Computed values

Calculations on S on O's site in α-quartz SiO2 (P3221) (in its lowest form at each charge) with hybrid DFT (HSE06) (remark: the supercell may bias an open shell's anisotropy; not checked against measurements) yield a hydrostatic strain-induced shift in formation energy for charge state q = +1 at ΔV/V = -1.5%, with E$_{F}$ at the valence band maximum of 36 meV, a hydrostatic strain-induced shift in formation energy for charge state q = +1 at ΔV/V = +1.5%, with E$_{F}$ at the valence band maximum of -28 meV, a change in defect formation energy at -2% biaxial strain in the (001) plane for charge state +1, with the Fermi level at the VBM of 87 meV, a change in defect formation energy at +2% biaxial strain in the (001) plane for charge state +1, with the Fermi level at the VBM of -46 meV, a formation enthalpy change of the defect in charge state +1 with uniaxial loading along [100] to -1% strain, preferred orientation, Fermi energy at the valence-band edge of 4 meV and a formation enthalpy change of the defect in charge state +1 with uniaxial loading along [100] to +1% strain, preferred orientation, Fermi energy at the valence-band edge of -30 meV.

With hybrid DFT (HSE06), we obtain for fluorine on the oxygen site paired with the hydrogen interstitial (F$_{\mathrm{O}}$–H$_{\mathrm{i}}$) in cubic O$_{3}$Sc$_{2}$ (Ia$\bar{3}$, cubic) (global-minimum configuration found for each charge state) (remark: not checked against measurements) a ΔE$_{f}$ (q = 0) at a hydrostatic volume change ΔV/V$_{0}$ = -1.5% of 74 meV, a ΔE$_{f}$ (q = 0) at a hydrostatic volume change ΔV/V$_{0}$ = +1.5% of -75 meV, a strain-induced change in formation energy of the defect in charge state 0, most favourable orientation, (001) biaxial strain of -2% of 107 meV, a strain-induced change in formation energy of the defect in charge state 0, most favourable orientation, (001) biaxial strain of +2% of -117 meV, an E$_{form}$(ε = -1%) − E$_{form}$(ε = 0), uniaxial σ ∥ [110], q = 0, lowest-energy orientation of 4 meV and an E$_{form}$(ε = +1%) − E$_{form}$(ε = 0), uniaxial σ ∥ [110], q = 0, lowest-energy orientation of -38 meV.

Calculations on tin on the gallium site paired with a zinc vacancy (Sn$_{\mathrm{Ga}}$–V$_{\mathrm{Zn}}$) in GaInO$_{4}$Zn (P2/m, monoclinic) (cation-ordered structure, lowest-energy configuration for each charge state) with hybrid DFT (HSE06) (remark: not checked against measurements) yield a hydrostatic strain-induced shift in formation energy for charge state q = -1 at ΔV/V = -1.5%, with E$_{F}$ at the valence band maximum of 100 meV, a hydrostatic strain-induced shift in formation energy for charge state q = -1 at ΔV/V = +1.5%, with E$_{F}$ at the valence band maximum of -118 meV, a change in defect formation energy at -2% biaxial strain in the (001) plane for charge state -1, with the Fermi level at the VBM of 266 meV, a change in defect formation energy at +2% biaxial strain in the (001) plane for charge state -1, with the Fermi level at the VBM of -279 meV, a change in defect formation energy at -1% strain under uniaxial stress along [100], charge state -1, Fermi level at the VBM of 44 meV and a change in defect formation energy at +1% strain under uniaxial stress along [100], charge state -1, Fermi level at the VBM of -47 meV.

Calculations on B on Ga's site next to interstitial N in wurtzite GaN (P63mc) (in its lowest form at each charge) with hybrid DFT (HSE06) (remark: not checked against measurements) yield a ΔE$_{f}$ (q = 0) at a hydrostatic volume change ΔV/V$_{0}$ = -1.5% of -33 meV, a ΔE$_{f}$ (q = 0) at a hydrostatic volume change ΔV/V$_{0}$ = +1.5% of 30 meV, a change in defect formation energy at -2% biaxial strain in the (001) plane for charge state 0 of 69 meV, a change in defect formation energy at +2% biaxial strain in the (001) plane for charge state 0 of -112 meV, an E$_{form}$(ε = -1%) − E$_{form}$(ε = 0), uniaxial σ ∥ [100], q = 0, lowest-energy orientation of -94 meV and an E$_{form}$(ε = +1%) − E$_{form}$(ε = 0), uniaxial σ ∥ [100], q = 0, lowest-energy orientation of -72 meV.

Calculations on B on Si's site next to C on Si's site in β-Si3N4 (P63/m) (in its lowest form at each charge) with hybrid DFT (HSE06) (remark: the supercell may bias an open shell's anisotropy; not checked against measurements) yield a ΔE$_{f}$ (q = 0) at a hydrostatic volume change ΔV/V$_{0}$ = -1.5% of -290 meV, a ΔE$_{f}$ (q = 0) at a hydrostatic volume change ΔV/V$_{0}$ = +1.5% of 269 meV, a change in defect formation energy at -2% biaxial strain in the (001) plane for charge state 0 of -320 meV, a change in defect formation energy at +2% biaxial strain in the (001) plane for charge state 0 of 166 meV, an E$_{form}$(ε = -1%) − E$_{form}$(ε = 0), uniaxial σ ∥ [100], q = 0, lowest-energy orientation of -151 meV and an E$_{form}$(ε = +1%) − E$_{form}$(ε = 0), uniaxial σ ∥ [100], q = 0, lowest-energy orientation of -32 meV.

Calculations on an oxygen self-interstitial paired with an oxygen self-interstitial (O$_{\mathrm{i}}$–O$_{\mathrm{i}}$) in HfO$_{2}$ (Pca2$_{1}$, orthorhombic) (global-minimum configuration found for each charge state) with hybrid DFT (HSE06) (remark: not checked against measurements) yield a ΔE$_{f}$ (q = 0) at a hydrostatic volume change ΔV/V$_{0}$ = -1.5% of 270 meV, a ΔE$_{f}$ (q = 0) at a hydrostatic volume change ΔV/V$_{0}$ = +1.5% of -266 meV, a change in defect formation energy at -2% biaxial strain in the (001) plane for charge state 0 of 244 meV, a change in defect formation energy at +2% biaxial strain in the (001) plane for charge state 0 of -216 meV, a ΔE$_{f}$ (q = 0) at -1% strain under uniaxial stress along [100] of 67 meV and a ΔE$_{f}$ (q = 0) at +1% strain under uniaxial stress along [100] of -65 meV.

With hybrid DFT (HSE06), we obtain for an oxygen vacancy (V$_{\mathrm{O}}$) in HfO$_{4}$Zr (Pc, monoclinic) (ordered alloy, lowest-energy configuration for each charge state) (remark: the supercell may bias an open shell's anisotropy; not checked against measurements) a hydrostatic strain-induced shift in formation energy for charge state q = +1 at ΔV/V = -1.5%, with E$_{F}$ at the valence band maximum of -24 meV, a hydrostatic strain-induced shift in formation energy for charge state q = +1 at ΔV/V = +1.5%, with E$_{F}$ at the valence band maximum of 14 meV, a change in defect formation energy at -2% biaxial strain in the (001) plane for charge state +1, with the Fermi level at the VBM of -98 meV, a change in defect formation energy at +2% biaxial strain in the (001) plane for charge state +1, with the Fermi level at the VBM of 41 meV, a change in defect formation energy at -1% strain under uniaxial stress along [100], charge state +1, Fermi level at the VBM of 2 meV and a change in defect formation energy at +1% strain under uniaxial stress along [100], charge state +1, Fermi level at the VBM of -4 meV.

Calculations on tin on the titanium site (Sn$_{\mathrm{Ti}}$) in rock salt CTi (Fm$\bar{3}$m, cubic) with DFT (PBEsol) (remark: not checked against measurements) yield a ΔE^f (hydrostatic, ΔV/V$_{0}$ = -1.5%) of 167 meV, a ΔE^f (hydrostatic, ΔV/V$_{0}$ = +1.5%) of -163 meV, a change in defect formation energy at -2% biaxial strain in the (001) plane of 355 meV, a change in defect formation energy at +2% biaxial strain in the (001) plane of -332 meV, a formation energy relative to the unstrained crystal at -1% strain under [100] uniaxial stress of 71 meV and a formation energy relative to the unstrained crystal at +1% strain under [100] uniaxial stress of -69 meV.

Calculations on niobium on the aluminum site (Nb$_{\mathrm{Al}}$) in corundum (Al$_{2}$O$_{3}$) (global-minimum configuration found for each charge state) with hybrid DFT (HSE06) (remark: not checked against measurements) yield a hydrostatic strain-induced shift in formation energy for charge state q = +2 at ΔV/V = -1.5%, with E$_{F}$ at the valence band maximum of 231 meV, a hydrostatic strain-induced shift in formation energy for charge state q = +2 at ΔV/V = +1.5%, with E$_{F}$ at the valence band maximum of -224 meV, a change in defect formation energy at -2% biaxial strain in the (001) plane for charge state +2, with the Fermi level at the VBM of 613 meV, a change in defect formation energy at +2% biaxial strain in the (001) plane for charge state +2, with the Fermi level at the VBM of -152 meV, a formation enthalpy change of the defect in charge state +2 with uniaxial loading along [100] to -1% strain, preferred orientation, Fermi energy at the valence-band edge of 106 meV and a formation enthalpy change of the defect in charge state +2 with uniaxial loading along [100] to +1% strain, preferred orientation, Fermi energy at the valence-band edge of -28 meV.

With hybrid DFT (HSE06), we obtain for a substitutional boron impurity paired with the oxygen interstitial (B$_{\mathrm{Si}}$–O$_{\mathrm{i}}$) in Si (global-minimum configuration found for each charge state) a hydrostatic strain-induced shift in formation energy for charge state q = -1 at ΔV/V = -1.5%, with E$_{F}$ at the valence band maximum of -58 meV, a hydrostatic strain-induced shift in formation energy for charge state q = -1 at ΔV/V = +1.5%, with E$_{F}$ at the valence band maximum of 54 meV, a strain-induced change in formation energy of the defect in charge state -1 with the Fermi level at the valence band maximum, most favourable orientation, (001) biaxial strain of -2% of -208 meV, a strain-induced change in formation energy of the defect in charge state -1 with the Fermi level at the valence band maximum, most favourable orientation, (001) biaxial strain of +2% of -97 meV, a formation enthalpy change of the defect in charge state -1 with uniaxial loading along [110] to -1% strain, preferred orientation, Fermi energy at the valence-band edge of -154 meV and a formation enthalpy change of the defect in charge state -1 with uniaxial loading along [110] to +1% strain, preferred orientation, Fermi energy at the valence-band edge of -74 meV.

With hybrid DFT (HSE06), we obtain for the hydrogen interstitial paired with the hydrogen interstitial (H$_{\mathrm{i}}$–H$_{\mathrm{i}}$) in cubic CaF$_{2}$ (global-minimum configuration found for each charge state) (remark: the pair may not be bound; not checked against measurements) a hydrostatic strain-induced shift in formation energy for charge state q = +2 at ΔV/V = -1.5%, with E$_{F}$ at the valence band maximum of 142 meV, a hydrostatic strain-induced shift in formation energy for charge state q = +2 at ΔV/V = +1.5%, with E$_{F}$ at the valence band maximum of -148 meV, a strain-induced change in formation energy of the defect in charge state +2 with the Fermi level at the valence band maximum, most favourable orientation, (001) biaxial strain of -2% of 324 meV, a strain-induced change in formation energy of the defect in charge state +2 with the Fermi level at the valence band maximum, most favourable orientation, (001) biaxial strain of +2% of -175 meV, a formation enthalpy change of the defect in charge state +2 with uniaxial loading along [110] to -1% strain, preferred orientation, Fermi energy at the valence-band edge of -10 meV and a formation enthalpy change of the defect in charge state +2 with uniaxial loading along [110] to +1% strain, preferred orientation, Fermi energy at the valence-band edge of -96 meV.

Calculations on Pd on Zr's site in monoclinic ZrO2 (P21/c) (in its lowest form at each charge) with hybrid DFT (HSE06) (remark: not checked against measurements) yield a ΔE$_{f}$ (q = 0) at a hydrostatic volume change ΔV/V$_{0}$ = -1.5% of -37 meV, a ΔE$_{f}$ (q = 0) at a hydrostatic volume change ΔV/V$_{0}$ = +1.5% of 44 meV, a change in defect formation energy at -2% biaxial strain in the (001) plane for charge state 0 of -226 meV, a change in defect formation energy at +2% biaxial strain in the (001) plane for charge state 0 of 182 meV, a ΔE$_{f}$ (q = 0) at -1% strain under uniaxial stress along [100] of -3 meV and a ΔE$_{f}$ (q = 0) at +1% strain under uniaxial stress along [100] of 5 meV.

Calculations on zinc on the gallium site (Zn$_{\mathrm{Ga}}$) in monoclinic Ga$_{2}$O$_{3}$ (global-minimum configuration found for each charge state) with hybrid DFT (HSE06) (remark: the supercell may bias an open shell's anisotropy; not checked against measurements) yield a ΔE$_{f}$ (q = 0) at a hydrostatic volume change ΔV/V$_{0}$ = -1.5% of 62 meV, a ΔE$_{f}$ (q = 0) at a hydrostatic volume change ΔV/V$_{0}$ = +1.5% of -64 meV, a change in defect formation energy at -2% biaxial strain in the (001) plane for charge state 0 of 108 meV, a ΔE$_{f}$ (q = 0) at -1% strain under uniaxial stress along [100] of 6 meV and a ΔE$_{f}$ (q = 0) at +1% strain under uniaxial stress along [100] of -5 meV.

With hybrid DFT (HSE06), we obtain for a carbon vacancy (V$_{\mathrm{C}}$) in 4H-CSi (global-minimum configuration found for each charge state) (remark: not checked against measurements) a ΔE$_{f}$ (q = 0) at a hydrostatic volume change ΔV/V$_{0}$ = -1.5% of -52 meV, a ΔE$_{f}$ (q = 0) at a hydrostatic volume change ΔV/V$_{0}$ = +1.5% of 40 meV, a change in defect formation energy at -2% biaxial strain in the (001) plane for charge state 0 of -243 meV, a change in defect formation energy at +2% biaxial strain in the (001) plane for charge state 0 of 55 meV, an E$_{form}$(ε = -1%) − E$_{form}$(ε = 0), uniaxial σ ∥ [100], q = 0, lowest-energy orientation of -158 meV and an E$_{form}$(ε = +1%) − E$_{form}$(ε = 0), uniaxial σ ∥ [100], q = 0, lowest-energy orientation of -40 meV.

Calculations on gold on the copper site (Au$_{\mathrm{Cu}}$) in theta-Al$_{2}$Cu with DFT (PBEsol) (remark: not checked against measurements) yield a ΔE^f (hydrostatic, ΔV/V$_{0}$ = -1.5%) of 93 meV, a ΔE^f (hydrostatic, ΔV/V$_{0}$ = +1.5%) of -87 meV, a change in defect formation energy at -2% biaxial strain in the (001) plane of 129 meV, a change in defect formation energy at +2% biaxial strain in the (001) plane of -95 meV, a formation energy relative to the unstrained crystal at -1% strain under [100] uniaxial stress of 19 meV and a formation energy relative to the unstrained crystal at +1% strain under [100] uniaxial stress of -17 meV.

With hybrid DFT (HSE06), we obtain for silicon on the indium site paired with a gallium vacancy (Si$_{\mathrm{In}}$–V$_{\mathrm{Ga}}$) in CuAu-I ordered As$_{2}$GaIn (ordered alloy, lowest-energy configuration for each charge state) (remark: not checked against measurements) a hydrostatic strain-induced shift in formation energy for charge state q = -1 at ΔV/V = -1.5%, with E$_{F}$ at the valence band maximum of -181 meV, a hydrostatic strain-induced shift in formation energy for charge state q = -1 at ΔV/V = +1.5%, with E$_{F}$ at the valence band maximum of 152 meV, a change in defect formation energy at -2% biaxial strain in the (001) plane for charge state -1, with the Fermi level at the VBM of -271 meV, a change in defect formation energy at +2% biaxial strain in the (001) plane for charge state -1, with the Fermi level at the VBM of 129 meV, a formation energy at -1% strain under uniaxial stress along [100] (tetragonal axes) relative to the unstrained crystal, charge state -1, energetically most favourable orientation, Fermi level at the valence band maximum of -105 meV and a formation energy at +1% strain under uniaxial stress along [100] (tetragonal axes) relative to the unstrained crystal, charge state -1, energetically most favourable orientation, Fermi level at the valence band maximum of 5 meV.

Calculations on N on O's site in bixbyite In2O3 (Ia-3) (in its lowest form at each charge) with hybrid DFT (HSE06) (remark: not checked against measurements) yield a hydrostatic strain-induced shift in formation energy for charge state q = -1 at ΔV/V = -1.5%, with E$_{F}$ at the valence band maximum of 55 meV, a hydrostatic strain-induced shift in formation energy for charge state q = -1 at ΔV/V = +1.5%, with E$_{F}$ at the valence band maximum of -55 meV, a strain-induced change in formation energy of the defect in charge state -1 with the Fermi level at the valence band maximum, most favourable orientation, (001) biaxial strain of -2% of 30 meV, a strain-induced change in formation energy of the defect in charge state -1 with the Fermi level at the valence band maximum, most favourable orientation, (001) biaxial strain of +2% of -111 meV, a formation enthalpy change of the defect in charge state -1 with uniaxial loading along [110] to -1% strain, preferred orientation, Fermi energy at the valence-band edge of 4 meV and a formation enthalpy change of the defect in charge state -1 with uniaxial loading along [110] to +1% strain, preferred orientation, Fermi energy at the valence-band edge of -22 meV.

Calculations on a substitutional sulfur impurity (S$_{\mathrm{Fe}}$) in α-Fe with RPBE (remark: this method missed its lab check) yield a ΔE^f (hydrostatic, ΔV/V$_{0}$ = -1.5%) of 42 meV, a ΔE^f (hydrostatic, ΔV/V$_{0}$ = +1.5%) of -59 meV, a change in defect formation energy at -2% biaxial strain in the (110) plane of 46 meV, a change in defect formation energy at +2% biaxial strain in the (110) plane of -105 meV, a formation energy relative to the unstrained crystal at -1% strain under [100] uniaxial stress of 8 meV and a formation energy relative to the unstrained crystal at +1% strain under [100] uniaxial stress of -12 meV.

Calculations on nitrogen on the oxygen site paired with a zinc vacancy (N$_{\mathrm{O}}$–V$_{\mathrm{Zn}}$) in OZn (global-minimum configuration found for each charge state) with hybrid DFT (HSE06) (remark: not checked against measurements) yield a hydrostatic strain-induced shift in formation energy for charge state q = +1 at ΔV/V = -1.5%, with E$_{F}$ at the valence band maximum of 184 meV, a hydrostatic strain-induced shift in formation energy for charge state q = +1 at ΔV/V = +1.5%, with E$_{F}$ at the valence band maximum of -202 meV, a change in defect formation energy at -2% biaxial strain in the (001) plane for charge state +1, with the Fermi level at the VBM of 231 meV, a change in defect formation energy at +2% biaxial strain in the (001) plane for charge state +1, with the Fermi level at the VBM of -365 meV, a formation enthalpy change of the defect in charge state +1 with uniaxial loading along [100] to -1% strain, preferred orientation, Fermi energy at the valence-band edge of 40 meV and a formation enthalpy change of the defect in charge state +1 with uniaxial loading along [100] to +1% strain, preferred orientation, Fermi energy at the valence-band edge of -49 meV.

Calculations on a substitutional palladium impurity (Pd$_{\mathrm{Ru}}$) in Ru with DFT (PBEsol) (remark: this method missed its lab check) yield a ΔE^f (hydrostatic, ΔV/V$_{0}$ = -1.5%) of 32 meV, a ΔE^f (hydrostatic, ΔV/V$_{0}$ = +1.5%) of -33 meV, a change in defect formation energy at -2% biaxial strain in the (001) plane of 38 meV, a change in defect formation energy at +2% biaxial strain in the (001) plane of -50 meV, a formation energy relative to the unstrained crystal at -1% strain under [100] uniaxial stress of 7 meV and a formation energy relative to the unstrained crystal at +1% strain under [100] uniaxial stress of -9 meV.

Calculations on cobalt on the aluminum site (Co$_{\mathrm{Al}}$) in AlN (global-minimum configuration found for each charge state) with hybrid DFT (HSE06) (remark: not checked against measurements) yield a ΔE$_{f}$ (q = 0) at a hydrostatic volume change ΔV/V$_{0}$ = -1.5% of 38 meV, a ΔE$_{f}$ (q = 0) at a hydrostatic volume change ΔV/V$_{0}$ = +1.5% of -36 meV, a change in defect formation energy at -2% biaxial strain in the (001) plane for charge state 0 of 66 meV, a change in defect formation energy at +2% biaxial strain in the (001) plane for charge state 0 of -83 meV, an E$_{form}$(ε = -1%) − E$_{form}$(ε = 0), uniaxial σ ∥ [100], q = 0, lowest-energy orientation of 5 meV and an E$_{form}$(ε = +1%) − E$_{form}$(ε = 0), uniaxial σ ∥ [100], q = 0, lowest-energy orientation of -19 meV.

Calculations on antimony on the lanthanum site (Sb$_{\mathrm{La}}$) in hexagonal La$_{2}$O$_{3}$ (global-minimum configuration found for each charge state) with hybrid DFT (HSE06) (remark: not checked against measurements) yield a hydrostatic strain-induced shift in formation energy for charge state q = -2 at ΔV/V = -1.5%, with E$_{F}$ at the valence band maximum of 208 meV, a hydrostatic strain-induced shift in formation energy for charge state q = -2 at ΔV/V = +1.5%, with E$_{F}$ at the valence band maximum of -227 meV, a change in defect formation energy at -2% biaxial strain in the (001) plane for charge state -2, with the Fermi level at the VBM of 349 meV, a change in defect formation energy at +2% biaxial strain in the (001) plane for charge state -2, with the Fermi level at the VBM of -683 meV, a formation enthalpy change of the defect in charge state -2 with uniaxial loading along [100] to -1% strain, preferred orientation, Fermi energy at the valence-band edge of -65 meV and a formation enthalpy change of the defect in charge state -2 with uniaxial loading along [100] to +1% strain, preferred orientation, Fermi energy at the valence-band edge of -137 meV.

With hybrid DFT (HSE06), we obtain for a vacancy of Ge next to interstitial F in zinc-blende SiGe (F-43m) (an ordered alloy, in its lowest form at each charge) (remark: the spin is unsure; not checked against measurements) a hydrostatic strain-induced shift in formation energy for charge state q = -1 at ΔV/V = -1.5%, with E$_{F}$ at the valence band maximum of -27 meV, a hydrostatic strain-induced shift in formation energy for charge state q = -1 at ΔV/V = +1.5%, with E$_{F}$ at the valence band maximum of 13 meV, a strain-induced change in formation energy of the defect in charge state -1 with the Fermi level at the valence band maximum, most favourable orientation, (001) biaxial strain of +2% of -230 meV, a formation enthalpy change of the defect in charge state -1 with uniaxial loading along [110] to -1% strain, preferred orientation, Fermi energy at the valence-band edge of -135 meV and a formation enthalpy change of the defect in charge state -1 with uniaxial loading along [110] to +1% strain, preferred orientation, Fermi energy at the valence-band edge of -81 meV.

With DFT (PBEsol), we obtain for Hf on Ru's site in B2 RuAl (Pm-3m) (remark: not checked against measurements) a ΔE^f (hydrostatic, ΔV/V$_{0}$ = -1.5%) of 195 meV, a ΔE^f (hydrostatic, ΔV/V$_{0}$ = +1.5%) of -192 meV, a change in defect formation energy at -2% biaxial strain in the (001) plane of 265 meV, a change in defect formation energy at +2% biaxial strain in the (001) plane of -271 meV, a formation energy relative to the unstrained crystal at -1% strain under [100] uniaxial stress of 45 meV and a formation energy relative to the unstrained crystal at +1% strain under [100] uniaxial stress of -47 meV.

Calculations on a substitutional silicon impurity paired with a single vacancy (Si$_{\mathrm{C}}$–V$_{\mathrm{C}}$) in cubic diamond (C) (global-minimum configuration found for each charge state) with hybrid DFT (HSE06) yield a hydrostatic strain-induced shift in formation energy for charge state q = -2 at ΔV/V = -1.5%, with E$_{F}$ at the valence band maximum of 136 meV, a hydrostatic strain-induced shift in formation energy for charge state q = -2 at ΔV/V = +1.5%, with E$_{F}$ at the valence band maximum of -140 meV, a strain-induced change in formation energy of the defect in charge state -2 with the Fermi level at the valence band maximum, most favourable orientation, (001) biaxial strain of -2% of 7 meV, a strain-induced change in formation energy of the defect in charge state -2 with the Fermi level at the valence band maximum, most favourable orientation, (001) biaxial strain of +2% of -856 meV, a formation enthalpy change of the defect in charge state -2 with uniaxial loading along [110] to -1% strain, preferred orientation, Fermi energy at the valence-band edge of -199 meV and a formation enthalpy change of the defect in charge state -2 with uniaxial loading along [110] to +1% strain, preferred orientation, Fermi energy at the valence-band edge of -375 meV.

Calculations on Si on Co's site in fluorite-type CoSi2 (Fm-3m) with DFT (PBEsol) (remark: not checked against measurements) yield a ΔE^f (hydrostatic, ΔV/V$_{0}$ = -1.5%) of 140 meV, a ΔE^f (hydrostatic, ΔV/V$_{0}$ = +1.5%) of -138 meV, a change in defect formation energy at -2% biaxial strain in the (001) plane of 156 meV, a change in defect formation energy at +2% biaxial strain in the (001) plane of -148 meV, a formation energy relative to the unstrained crystal at -1% strain under [100] uniaxial stress of 22 meV and a formation energy relative to the unstrained crystal at +1% strain under [100] uniaxial stress of -22 meV.

With DFT (PBEsol), we obtain for vanadium (V, which isn't a vacancy) on Al's site in Al (Fm-3m) (remark: this method missed its lab check) a ΔE^f (hydrostatic, ΔV/V$_{0}$ = -1.5%) of -48 meV, a ΔE^f (hydrostatic, ΔV/V$_{0}$ = +1.5%) of 49 meV, a change in defect formation energy at -2% biaxial strain in the (111) plane of -79 meV, a change in defect formation energy at +2% biaxial strain in the (111) plane of 79 meV, a formation energy relative to the unstrained crystal at -1% strain under [100] uniaxial stress of -9 meV and a formation energy relative to the unstrained crystal at +1% strain under [100] uniaxial stress of 10 meV.

With hybrid DFT (HSE06), we obtain for cobalt on the silicon site (Co$_{\mathrm{Si}}$) in sinoite (N$_{2}$OSi$_{2}$) (global-minimum configuration found for each charge state) (remark: the supercell may bias an open shell's anisotropy; not checked against measurements) a hydrostatic strain-induced shift in formation energy for charge state q = -2 at ΔV/V = -1.5%, with E$_{F}$ at the valence band maximum of 195 meV, a hydrostatic strain-induced shift in formation energy for charge state q = -2 at ΔV/V = +1.5%, with E$_{F}$ at the valence band maximum of -199 meV, a change in defect formation energy at -2% biaxial strain in the (001) plane for charge state -2, with the Fermi level at the VBM of 459 meV, a change in defect formation energy at +2% biaxial strain in the (001) plane for charge state -2, with the Fermi level at the VBM of -510 meV, a change in defect formation energy at -1% strain under uniaxial stress along [100], charge state -2, Fermi level at the VBM of 122 meV and a change in defect formation energy at +1% strain under uniaxial stress along [100], charge state -2, Fermi level at the VBM of -136 meV.

With hybrid DFT (HSE06), we obtain for zinc on the titanium site (Zn$_{\mathrm{Ti}}$) in anatase O$_{2}$Ti (I4$_{1}$/amd, tetragonal) (global-minimum configuration found for each charge state) (remark: not checked against measurements) a hydrostatic strain-induced shift in formation energy for charge state q = -2 at ΔV/V = -1.5%, with E$_{F}$ at the valence band maximum of 93 meV, a change in defect formation energy at -2% biaxial strain in the (001) plane for charge state -2, with the Fermi level at the VBM of 285 meV and a change in defect formation energy at -1% strain under uniaxial stress along [100], charge state -2, Fermi level at the VBM of 66 meV.

With DFT (PBEsol), we obtain for a substitutional zinc impurity (Zn$_{\mathrm{W}}$) in W (remark: this method missed its lab check) a ΔE^f (hydrostatic, ΔV/V$_{0}$ = -1.5%) of -57 meV, a ΔE^f (hydrostatic, ΔV/V$_{0}$ = +1.5%) of 48 meV, a change in defect formation energy at -2% biaxial strain in the (110) plane of -118 meV, a change in defect formation energy at +2% biaxial strain in the (110) plane of 45 meV, a formation energy relative to the unstrained crystal at -1% strain under [100] uniaxial stress of -24 meV and a formation energy relative to the unstrained crystal at +1% strain under [100] uniaxial stress of 8 meV.

With DFT (PBEsol), we obtain for a substitutional copper impurity (Cu$_{\mathrm{Pt}}$) in Pt (remark: this method missed its lab check) a ΔE^f (hydrostatic, ΔV/V$_{0}$ = -1.5%) of -90 meV, a ΔE^f (hydrostatic, ΔV/V$_{0}$ = +1.5%) of 81 meV, a change in defect formation energy at -2% biaxial strain in the (111) plane of -96 meV, a change in defect formation energy at +2% biaxial strain in the (111) plane of 88 meV, a formation energy relative to the unstrained crystal at -1% strain under [100] uniaxial stress of -10 meV and a formation energy relative to the unstrained crystal at +1% strain under [100] uniaxial stress of 9 meV.